Relaxed structures from a DFT study of P on Si's site next to P on Si's site in HfSiO4 (I41/amd)

They can include metastable forms and reference structures, such as a clean host or a free molecule. Learned potentials proposed many of the starting structures, and made any amorphous part.

A periodic cell (Hf30O120P2Si28, charge -2), relaxed in DD-r2SCAN (26.9% exact exchange):
180
Lattice="9.8282 3.2761 8.9057 3.2761 -9.8282 -8.9057 -3.2761 9.8282 -8.9057" pbc="T T T"
O -0.015 1.214 -15.959
O 1.126 -3.342 -14.38
O 1.185 0.034 -13.796
Hf 3.27 -0.134 -13.381
Si -0.012 3.288 -13.356
O 3.234 -2.039 -13.089
O 3.274 2.066 -12.949
O -0.015 2.085 -12.285
O 0 4.494 -12.285
Hf 0.01 0.022 -11.893
Si 3.27 3.255 -11.877
P 2.214 -4.807 -11.591
O 2.047 0.004 -11.459
O 4.482 -0.009 -11.457
O -2.07 6.542 -11.459
O 1.978 -3.452 -10.833
O 2.062 3.27 -10.805
O 4.472 3.258 -10.799
O 4.52 -3.343 -10.614
P 3.207 -6.43 -10.487
Si 3.266 -0.018 -10.411
Hf -0.006 3.296 -10.389
Hf 6.541 3.294 -10.415
O 6.545 -1.197 -9.971
O -0.01 1.222 -9.97
O 6.539 1.22 -9.977
O -0.01 5.359 -9.962
O 3.282 -7.653 -9.393
O 3.236 -1.204 -9.323
O 3.271 1.196 -9.335
O 3.287 5.34 -9.317
O 3.37 -5.429 -9.218
Hf 3.379 -3.268 -8.996
Si 6.546 0.01 -8.915
Hf 3.277 3.266 -8.915
Si -0.014 6.56 -8.869
O 1.212 -3.263 -8.521
O 1.209 3.286 -8.502
O 5.34 3.274 -8.493
O 7.757 3.295 -8.504
O 5.366 -3.261 -8.353
O 1.2 -0.01 -7.85
O 7.753 0.009 -7.855
O 5.368 -6.577 -7.8
O 5.341 -0.005 -7.839
O -1.232 6.546 -7.818
O 1.218 6.553 -7.847
Hf 3.285 -6.541 -7.419
Si 6.609 -3.281 -7.361
Hf 3.271 -0.023 -7.437
Si 0.003 3.301 -7.436
Si 6.551 3.281 -7.434
Hf 3.237 6.538 -7.403
O 3.282 -4.491 -6.985
O 3.296 -2.052 -6.987
O 3.277 2.054 -7.008
O 9.838 2.086 -7.031
O 3.282 4.464 -7.002
O -0.033 8.61 -6.461
O 0.011 2.036 -6.417
O 6.545 2.075 -6.366
O 6.542 4.484 -6.36
O 6.609 -4.493 -6.302
O 6.619 -2.063 -6.307
O 0.035 4.456 -6.326
Si 9.821 3.293 -5.966
Hf 6.554 -6.579 -5.906
Si 3.298 -3.273 -5.941
Hf 6.534 0.002 -5.947
Si 3.295 3.258 -5.938
Hf 6.533 6.546 -5.933
Hf -0.044 6.619 -5.757
O 8.569 0.109 -5.567
O 4.476 -6.552 -5.508
O 2.072 -0.024 -5.542
O 4.479 0.014 -5.514
O 2.054 6.492 -5.508
O 4.462 6.547 -5.5
O 8.604 6.549 -5.508
O 2.084 -3.277 -4.867
O 4.502 -3.269 -4.858
O 8.655 -3.28 -4.856
O 2.092 3.236 -4.86
O 4.495 3.268 -4.866
O 8.609 3.3 -4.899
O 2.076 9.823 -4.873
Hf 0.047 3.12 -4.557
Si 3.265 0 -4.459
Hf 6.555 3.279 -4.458
Hf 6.591 -3.278 -4.416
Si 9.718 0.041 -4.444
Si 3.245 6.534 -4.427
O 0.077 1.098 -4.138
O 6.549 -5.345 -4.011
O 6.53 -1.193 -4.024
O 6.537 1.219 -4.032
O -0.149 5.144 -3.977
O 6.542 5.337 -4.033
O 6.544 7.745 -4.037
O 9.814 -5.351 -3.382
O 3.26 -1.206 -3.388
O 9.446 -1.126 -3.382
O 3.259 1.209 -3.391
O 9.792 1.251 -3.384
O 3.271 5.316 -3.375
O 3.26 7.753 -3.38
Hf 3.285 -3.271 -2.959
Hf 9.941 -3.201 -2.971
Si 6.517 0.013 -2.965
Si 6.533 6.543 -2.958
Hf 3.258 9.809 -2.969
Hf 3.287 3.284 -2.935
O 7.759 3.28 -2.557
O 5.341 9.819 -2.553
O 11.982 -3.923 -2.549
O 5.351 -3.272 -2.531
O 7.776 -3.264 -2.546
O 1.201 3.223 -2.495
O 5.347 3.272 -2.547
O 1.192 0.007 -1.926
O 5.304 -0.001 -1.91
O 7.685 0.062 -1.851
O 5.346 6.545 -1.886
O 7.762 6.558 -1.911
Si 6.575 -3.276 -1.477
Hf 3.257 0.001 -1.493
Hf 9.734 0.032 -1.463
Si 6.557 3.278 -1.482
Si 6.547 9.838 -1.486
Hf 3.148 6.548 -1.449
O 9.796 -4.484 -1.053
O 3.25 -2.062 -1.051
O 3.29 2.064 -1.063
O 9.815 2.081 -1.074
O 9.829 -2.063 -1.04
O 3.285 4.464 -1.045
O 6.558 -2.064 -0.412
O 6.541 2.074 -0.41
O 6.569 4.484 -0.416
O 6.548 8.635 -0.413
O 6.554 11.057 -0.43
Si 9.806 -3.286 0.015
Hf -0.012 0.041 -0.048
Hf 6.523 -0.001 0.012
Si 3.28 3.263 0.02
Si 9.822 3.286 -0.009
Hf 6.53 6.562 -0.015
O 4.467 0.022 0.392
O 8.613 -0.006 0.431
O 2.049 0.054 0.377
O 8.618 6.577 0.412
O 4.507 6.544 0.452
O 8.602 -3.274 1.086
O 11.022 -3.288 1.075
O 4.498 3.269 1.073
O 8.617 3.255 1.06
Si 3.254 0.026 1.452
Si 9.859 -0.021 1.465
Hf 6.547 3.277 1.489
Hf 6.552 9.837 1.487
O 6.535 -1.214 1.903
O 6.555 1.2 1.901
O 6.572 5.341 1.898
O 6.539 7.761 1.905
O 9.845 -1.223 2.542
O 3.279 1.209 2.531
O 9.841 1.179 2.543
Hf 9.833 3.217 2.936
Si 6.555 -0.008 2.971
Si 6.563 6.548 2.965
O 5.356 3.273 3.379
O 7.767 3.268 3.386
O 7.771 -0.016 4.026
O 7.791 6.526 4.015
Hf 9.837 -0.03 4.45
Si 6.555 3.278 4.457
O 9.821 2.014 4.865
O 6.551 2.058 5.511
Si 9.818 3.238 5.911
O 8.616 3.225 6.981

A periodic cell (Hf30O120P2Si28, charge +2), relaxed in r2SCAN:
180
Lattice="9.8719 3.2906 8.956 3.2906 -9.8719 -8.956 -3.2906 9.8719 -8.956" pbc="T T T"
O -0.011 1.221 -16.008
O 1.208 -3.299 -14.496
O 1.209 0.005 -13.85
Si -0.008 3.301 -13.453
Hf 3.288 0.002 -13.43
O 3.275 -2.076 -13.001
O 3.296 2.077 -13.015
O -0.014 2.086 -12.377
O -0.013 4.513 -12.374
Hf 0 0.024 -11.955
Si 3.281 -3.288 -11.922
Si 3.295 3.292 -11.938
O 2.069 -0.001 -11.522
O 4.503 -0.006 -11.522
O -2.085 6.582 -11.528
O 4.505 -3.289 -10.856
O 2.077 3.291 -10.867
O 4.511 3.297 -10.86
O 2.07 -3.296 -10.822
Si 3.285 -6.576 -10.451
Hf 0.001 3.298 -10.456
Si 3.285 -0.003 -10.447
Hf 6.58 3.238 -10.433
O 6.582 -1.222 -10.038
O -0.002 1.214 -10.044
O 6.582 1.201 -10.031
O -0.004 5.371 -10.038
O 3.291 -7.791 -9.373
O 3.286 -5.364 -9.366
O 3.279 -1.22 -9.369
O 3.291 1.211 -9.371
O 3.29 5.372 -9.368
Si -0.001 0.012 -8.957
Si 6.581 -0.017 -8.951
Hf 3.285 3.285 -8.956
Si -0.016 6.584 -8.958
Hf 3.344 -3.285 -8.937
O 1.173 -3.288 -8.458
O 5.377 -3.294 -8.538
O 1.215 3.3 -8.54
O 5.369 3.283 -8.54
O 7.791 3.285 -8.544
O 5.377 -6.578 -7.884
O 1.211 0.007 -7.878
O 5.366 -0.009 -7.879
O 7.793 -0.005 -7.874
O -1.221 6.583 -7.873
O 1.203 6.584 -7.881
Hf 3.344 -6.586 -7.482
Si 6.596 -3.293 -7.461
Hf 3.295 0.006 -7.462
Si -0.001 3.307 -7.468
Si 6.581 3.278 -7.462
Hf 3.236 6.575 -7.481
O 3.284 -4.507 -7.053
O 3.291 -2.082 -7.05
O 3.289 2.079 -7.048
O 9.868 2.078 -7.046
O 3.301 4.511 -7.05
O 6.587 -4.508 -6.385
O 6.585 -2.081 -6.381
O -0.002 2.089 -6.387
O 6.582 2.076 -6.375
O -0.002 4.513 -6.38
O 6.582 4.515 -6.403
O -0.006 8.658 -6.381
Hf 6.594 -6.582 -5.961
Si 3.282 -3.293 -5.969
Hf 6.579 -0.008 -5.962
Hf 0.001 0.052 -5.985
Si 3.295 3.294 -5.972
Si 9.867 3.294 -5.974
Hf -0.014 6.587 -5.957
Hf 6.581 6.532 -5.944
O 4.503 -6.577 -5.568
O 2.069 -0.006 -5.559
O 4.504 -0.001 -5.552
O 2.076 6.579 -5.563
O 4.51 6.586 -5.596
O 8.652 6.593 -5.596
O 8.653 -0.011 -5.541
O 2.05 -3.293 -4.911
O 4.494 -3.292 -4.891
O 8.665 -3.292 -4.891
O 2.078 3.296 -4.897
O 4.511 3.291 -4.896
O 8.653 3.295 -4.896
O 2.085 9.864 -4.889
Hf 6.574 -3.293 -4.48
Si 3.286 -0.002 -4.48
Si 9.866 -0.006 -4.469
Hf 0.009 3.305 -4.475
Hf 6.581 3.267 -4.464
Si 3.299 6.578 -4.496
O 6.587 -5.364 -4.058
O -0.006 1.221 -4.068
O 6.585 5.371 -4.077
O 6.582 7.789 -4.102
O 6.593 -1.223 -4.044
O 6.595 1.204 -4.042
O -0.017 5.37 -4.044
O 9.877 -5.372 -3.368
O 3.284 -1.218 -3.405
O 9.87 -1.208 -3.361
O 3.284 1.213 -3.404
O 9.867 1.21 -3.386
O 3.306 5.366 -3.417
O 3.307 7.792 -3.419
Hf 3.297 -3.288 -2.983
Hf 9.872 -3.3 -3.037
Si 6.588 -0.011 -2.965
Hf 3.292 3.289 -2.988
Si 6.586 6.587 -2.993
Hf 3.281 9.857 -2.988
O 5.377 -3.289 -2.571
O 7.821 -3.289 -2.551
O 11.924 -3.284 -2.552
O 1.205 3.298 -2.574
O 5.371 3.285 -2.568
O 7.799 3.286 -2.567
O 5.371 9.87 -2.572
O 1.204 -0.009 -1.92
O 5.368 -0.005 -1.895
O 7.8 -0.012 -1.866
O 5.372 6.589 -1.923
O 7.799 6.592 -1.922
Si 6.588 -3.289 -1.494
Hf 3.276 0.001 -1.501
Hf 9.871 0.049 -1.518
Si 6.585 3.287 -1.489
Hf 3.304 6.576 -1.506
Si 6.579 9.871 -1.482
O 3.284 -2.074 -1.077
O 3.293 2.074 -1.078
O 9.87 2.066 -1.059
O 3.295 4.505 -1.082
O 9.873 -4.456 -0.999
O 9.872 -2.093 -0.974
O 6.586 -2.075 -0.41
O 6.592 2.07 -0.41
O 6.584 4.503 -0.416
O 6.58 8.656 -0.414
O 6.575 11.087 -0.414
P 9.872 -3.286 -0.002
Hf 6.527 0.004 0.019
Si 3.305 3.29 -0.006
Hf 6.586 6.581 -0.005
O 2.069 0.003 0.414
O 4.494 -0.004 0.421
O 4.511 6.579 0.41
O 8.659 6.586 0.411
O 8.697 0.003 0.498
O 8.698 -3.294 0.995
O 11.046 -3.294 0.995
O 4.511 3.287 1.079
O 8.661 3.296 1.082
Si 3.276 0 1.499
P 9.871 -0.005 1.496
Hf 6.58 3.295 1.498
Hf 6.576 9.872 1.498
O 6.585 -1.218 1.904
O 6.58 1.209 1.911
O 6.587 5.365 1.907
O 6.581 7.797 1.907
O 9.871 -1.198 2.467
O 9.87 1.165 2.492
O 3.288 1.216 2.571
Si 6.586 -0.005 2.989
Si 6.583 6.582 2.975
O 5.376 3.299 3.413
O 7.803 3.292 3.41
O 7.819 -0.007 4.045
O 7.791 6.583 4.065
Hf 9.871 0.009 4.53
Si 6.589 3.29 4.491
O 9.866 2.081 4.861
O 6.586 2.069 5.562
Si 9.863 3.291 5.958
O 8.649 3.289 7.039
Hf 9.872 3.286 8.952

A periodic cell (Hf30O120P2Si28), relaxed in r2SCAN:
180
Lattice="9.8719 3.2906 8.956 3.2906 -9.8719 -8.956 -3.2906 9.8719 -8.956" pbc="T T T"
O 0.017 1.216 -15.998
Si 0.011 -0.004 -14.931
O 1.21 -3.309 -14.517
O 1.222 0.007 -13.848
Hf 3.3 -0.077 -13.41
Si 0.013 3.284 -13.434
O 3.265 -2.107 -13.009
O 3.299 2.1 -12.939
O 0.006 2.074 -12.355
O 0.004 4.498 -12.357
Si 3.286 -3.322 -11.93
P 3.297 3.28 -11.946
O 2.08 -0.009 -11.521
O 4.501 -0.019 -11.507
O -2.07 6.568 -11.518
O 2.108 3.29 -10.966
O 2.079 -3.302 -10.853
O 4.503 -3.303 -10.854
O 4.451 3.261 -10.94
Hf 6.627 3.403 -10.574
Hf -0.036 3.284 -10.464
Si 3.296 -6.587 -10.443
Si 3.286 0.002 -10.434
O 6.578 1.221 -10.077
O 6.582 -1.222 -10.004
O 0.017 1.216 -10.041
O 0.014 5.353 -10.032
O 3.29 -7.798 -9.363
O 3.303 -5.374 -9.361
O 3.292 -1.209 -9.356
O 3.274 1.233 -9.377
O 3.292 5.348 -9.381
Si 0.014 -0.005 -8.97
Si 6.582 0.039 -8.971
Hf 9.868 3.282 -8.953
Si 0.005 6.57 -8.954
Hf 3.286 -3.296 -8.945
Hf 3.306 3.309 -8.906
O 1.211 3.283 -8.579
O 5.352 3.298 -8.568
O 1.228 -3.277 -8.525
O 5.369 -3.314 -8.52
O 7.814 3.306 -8.54
O 5.378 -6.601 -7.871
O 1.217 -0.016 -7.881
O 5.367 0.026 -7.889
O 7.795 0.018 -7.888
O -1.213 6.553 -7.882
O 1.215 6.586 -7.872
Hf 3.281 -6.587 -7.462
Hf 3.294 -0.001 -7.461
Si 0.007 3.276 -7.479
Si 6.577 3.307 -7.504
Si 6.581 -3.305 -7.441
Hf 3.287 6.681 -7.415
O 3.307 -4.513 -7.035
O 3.309 -2.078 -7.037
O 3.274 2.092 -7.049
O 9.886 2.069 -7.045
O 3.275 4.53 -7.042
O 6.579 -2.078 -6.382
O 0.002 2.057 -6.407
O 6.571 2.092 -6.414
O 0.013 4.488 -6.4
O 6.567 4.516 -6.41
O -0.032 8.638 -6.384
O 6.591 -4.52 -6.35
Hf 6.585 -6.596 -6.011
Si 3.304 -3.295 -5.963
Hf 6.583 0.018 -5.99
Si 3.276 3.311 -5.971
Hf -0.007 6.558 -5.975
Hf 6.581 6.591 -5.957
O 2.073 -0.015 -5.559
O 4.502 0.004 -5.564
O 8.654 -0.003 -5.561
O 8.676 6.571 -5.552
O 4.539 -6.592 -5.536
O 2.067 6.596 -5.536
O 4.501 6.594 -5.525
O 2.087 -3.289 -4.891
O 4.522 -3.307 -4.886
O 8.641 -3.314 -4.897
O 2.064 3.285 -4.895
O 4.497 3.294 -4.909
O 8.66 3.292 -4.913
O 2.038 9.726 -4.861
Si 3.291 -0.007 -4.482
Si 9.869 -0.018 -4.477
Hf -0.019 3.273 -4.475
Hf 6.578 3.298 -4.519
Si 3.282 6.573 -4.461
Hf 6.599 -3.244 -4.448
O 6.572 -1.201 -4.074
O 0 1.195 -4.081
O 6.577 1.225 -4.079
O 0.005 5.348 -4.061
O 6.579 5.365 -4.066
O 6.605 7.785 -4.052
O 6.593 -5.419 -3.987
O 3.296 -1.223 -3.409
O 9.869 -1.214 -3.399
O 3.289 1.208 -3.411
O 9.877 1.219 -3.422
O 3.279 5.347 -3.401
O 3.281 7.751 -3.345
O 9.875 -5.312 -3.246
Hf 9.875 -3.395 -2.955
Hf 3.289 -3.291 -2.986
Si 0.007 -0.011 -2.995
Si 6.576 0.016 -2.994
Hf 3.283 3.278 -3.001
Hf 9.873 3.276 -2.999
Si 6.575 6.571 -2.982
Hf 3.298 9.789 -2.944
O 5.363 -3.288 -2.559
O 7.777 -3.266 -2.559
O 11.961 -3.29 -2.562
O 1.22 3.273 -2.563
O 5.359 3.313 -2.61
O 7.801 3.319 -2.61
O 5.373 9.855 -2.548
O 1.226 -0.004 -1.921
O 5.358 -0.004 -1.926
O 7.792 0.005 -1.927
O 5.365 6.578 -1.902
O 7.794 6.576 -1.907
Si 6.58 3.311 -1.554
Si 6.575 -3.294 -1.474
Hf 3.291 -0.01 -1.489
Hf 9.867 -0.021 -1.511
Hf 3.284 6.561 -1.472
Si 6.592 9.867 -1.483
O 3.283 -2.088 -1.075
O 3.3 2.067 -1.082
O 9.869 2.075 -1.091
O 3.284 4.494 -1.078
O 9.853 -4.485 -0.961
O 9.879 -2.054 -1.047
O 6.578 2.098 -0.495
O 6.581 4.519 -0.459
O 6.569 -2.086 -0.389
O 6.585 8.649 -0.406
O 6.601 11.077 -0.407
Si 9.863 -3.239 0.046
Hf 6.583 -0.007 -0.007
Si 3.285 3.279 -0.013
Hf 6.572 6.593 0.015
O 2.073 0.012 0.428
O 4.488 -0.018 0.406
O 8.671 -0.016 0.396
O 4.502 6.555 0.434
O 8.656 6.57 0.408
O 11.088 -3.254 1.11
O 8.647 -3.23 1.121
O 4.5 3.303 1.068
O 8.664 3.308 1.056
Hf 6.594 3.314 1.365
Si 3.291 -0.014 1.501
Si 9.871 -0.006 1.488
Hf 6.582 9.861 1.502
O 6.579 1.217 1.706
O 6.576 5.342 1.899
O 6.57 7.769 1.918
O 6.574 -1.121 1.953
O 9.903 -1.212 2.575
O 3.323 1.197 2.599
O 9.837 1.21 2.565
Si 6.578 0.201 3.045
Hf 9.874 3.277 2.984
Si 6.576 6.543 3
O 5.379 3.172 3.422
O 7.749 3.18 3.395
P 6.575 2.305 4.007
O 7.804 6.562 4.049
O 7.823 -0.148 4.095
Hf 9.865 -0.022 4.481
O 9.863 2.06 4.89
O 6.584 2.073 5.553
O 8.686 3.267 7.054

A periodic cell (Hf30O120P2Si28, charge -2), relaxed in r2SCAN:
180
Lattice="9.8719 3.2906 8.956 3.2906 -9.8719 -8.956 -3.2906 9.8719 -8.956" pbc="T T T"
O -0.014 1.221 -16.05
O 1.135 -3.356 -14.462
O 1.193 0.033 -13.872
Hf 3.285 -0.137 -13.458
Si -0.012 3.302 -13.432
O 3.252 -2.051 -13.161
O 3.289 2.073 -13.024
O -0.015 2.092 -12.353
O 0 4.516 -12.353
Hf 0.01 0.022 -11.96
Si 3.284 3.269 -11.944
P 2.22 -4.825 -11.66
O 2.054 0.002 -11.527
O 4.504 -0.011 -11.525
O -2.078 6.57 -11.525
O 1.986 -3.455 -10.897
O 2.069 3.285 -10.864
O 4.493 3.273 -10.858
O 4.538 -3.351 -10.676
P 3.221 -6.459 -10.546
Si 3.28 -0.017 -10.47
Hf 6.569 3.307 -10.474
Hf -0.006 3.311 -10.447
O 6.574 -1.205 -10.028
O -0.009 1.23 -10.028
O 6.567 1.227 -10.035
O -0.01 5.381 -10.02
O 3.295 -7.69 -9.441
O 3.25 -1.211 -9.374
O 3.285 1.204 -9.386
O 3.302 5.362 -9.368
O 3.394 -5.448 -9.264
Hf 3.396 -3.281 -9.045
Si 6.575 0.009 -8.965
Hf 3.291 3.28 -8.966
Si -0.014 6.59 -8.919
O 1.221 -3.279 -8.572
O 1.216 3.302 -8.551
O 7.794 3.309 -8.554
O 5.362 3.288 -8.543
O 5.389 -3.276 -8.403
O 1.208 -0.009 -7.892
O 5.362 -0.006 -7.881
O 7.79 0.009 -7.898
O -1.24 6.576 -7.86
O 1.225 6.584 -7.89
O 5.391 -6.608 -7.841
Hf 3.3 -6.57 -7.46
Hf 3.286 -0.022 -7.478
Si 0.002 3.317 -7.477
Si 6.58 3.295 -7.476
Si 6.64 -3.296 -7.403
Hf 3.252 6.567 -7.446
O 9.882 2.092 -7.072
O 3.297 -4.512 -7.025
O 3.311 -2.058 -7.028
O 3.292 2.062 -7.05
O 3.297 4.487 -7.043
O 0.011 2.044 -6.451
O -0.034 8.647 -6.495
O 6.574 2.083 -6.4
O 0.034 4.48 -6.359
O 6.572 4.506 -6.395
O 6.637 -4.515 -6.336
O 6.648 -2.07 -6.341
Si 3.312 -3.287 -5.974
Hf 6.564 0.002 -5.981
Si 3.31 3.273 -5.972
Si 9.865 3.307 -6
Hf 6.563 6.575 -5.967
Hf 6.583 -6.609 -5.938
Hf -0.044 6.652 -5.792
O 2.079 -0.024 -5.575
O 8.607 0.108 -5.6
O 4.497 -6.581 -5.541
O 4.502 0.015 -5.547
O 2.061 6.522 -5.541
O 4.484 6.576 -5.532
O 8.64 6.578 -5.54
O 2.09 -3.291 -4.892
O 4.524 -3.282 -4.883
O 8.691 -3.296 -4.881
O 2.1 3.251 -4.887
O 4.517 3.283 -4.892
O 8.645 3.315 -4.925
O 2.083 9.865 -4.9
Hf 0.048 3.135 -4.584
Si 3.28 0 -4.484
Si 9.762 0.04 -4.468
Hf 6.585 3.294 -4.484
Si 3.259 6.563 -4.452
Hf 6.619 -3.292 -4.441
O 0.077 1.105 -4.163
O 6.567 1.227 -4.057
O 6.571 5.359 -4.058
O 6.573 7.781 -4.062
O 6.578 -5.366 -4.035
O 6.559 -1.2 -4.049
O -0.14 5.169 -4
O 9.855 -5.376 -3.399
O 3.273 -1.213 -3.405
O 9.485 -1.133 -3.4
O 3.274 1.216 -3.408
O 9.836 1.258 -3.401
O 3.282 5.338 -3.392
O 3.273 7.788 -3.397
Hf 3.299 -3.285 -2.976
Hf 9.983 -3.219 -2.989
Si 6.546 0.013 -2.982
Hf 3.301 3.299 -2.952
Si 6.563 6.572 -2.974
Hf 3.273 9.851 -2.986
O 12.028 -3.948 -2.567
O 7.81 -3.28 -2.564
O 5.368 3.287 -2.563
O 7.796 3.294 -2.573
O 5.362 9.862 -2.569
O 5.371 -3.286 -2.547
O 1.209 3.229 -2.515
O 1.198 0.009 -1.935
O 5.326 -0.001 -1.919
O 7.721 0.062 -1.86
O 5.369 6.573 -1.895
O 7.8 6.587 -1.92
Si 6.603 -3.29 -1.486
Hf 3.271 0.001 -1.502
Hf 9.777 0.033 -1.47
Si 6.587 3.293 -1.49
Hf 3.159 6.577 -1.457
Si 6.575 9.881 -1.494
O 9.839 -4.507 -1.062
O 3.264 -2.069 -1.059
O 9.871 -2.072 -1.051
O 3.306 2.071 -1.071
O 9.859 2.088 -1.081
O 3.296 4.486 -1.052
O 6.587 -2.071 -0.413
O 6.57 2.081 -0.411
O 6.599 4.506 -0.416
O 6.577 8.671 -0.413
O 6.583 11.108 -0.43
Si 9.851 -3.301 0.015
Hf -0.013 0.041 -0.048
Hf 6.552 -0.001 0.012
Si 3.294 3.277 0.02
Si 9.866 3.301 -0.009
Hf 6.559 6.591 -0.016
O 4.49 0.022 0.393
O 8.65 -0.006 0.431
O 2.056 0.054 0.378
O 8.654 6.607 0.412
O 4.53 6.572 0.453
O 8.639 -3.288 1.093
O 11.073 -3.302 1.082
O 4.52 3.285 1.08
O 8.654 3.27 1.068
Si 3.268 0.027 1.46
Si 9.904 -0.021 1.473
Hf 6.576 3.292 1.497
Hf 6.582 9.88 1.495
O 6.564 -1.222 1.912
O 6.584 1.207 1.909
O 6.602 5.362 1.908
O 6.568 7.798 1.914
O 3.295 1.217 2.548
O 9.888 -1.23 2.558
O 9.886 1.186 2.559
Si 6.584 -0.008 2.988
Hf 9.877 3.232 2.953
Si 6.592 6.577 2.982
O 5.378 3.286 3.396
O 7.804 3.281 3.403
O 7.826 6.554 4.041
O 7.807 -0.017 4.051
Hf 9.88 -0.031 4.475
Si 6.583 3.29 4.482
O 9.865 2.02 4.891
O 6.579 2.063 5.544
Si 9.861 3.252 5.945
O 8.651 3.237 7.023
